First-principles data

## O vacancy with 2 added H near the a-SiO₂/a-InGaZnO₄ interface (model 2), in the amorphous InGaZnO₄, 1.2 Å away from interface 1
TASK results
remark: one site in one model; one charge is only metastable; the passivant doesn't stay bonded at the defect; the defect moves or rebonds away from this site; includes a wider rearrangement of the stack; an unsure charge correction; the same calculation in HSE06 missed its lab check
trap energy E_T − E_V for the +4/+3 transition, with respect to the a-InGaZnO₄ valence band: 5.88 eV
trap energy E_T − E_V for the +4/+2 transition, with respect to the a-InGaZnO₄ valence band: 3.16 eV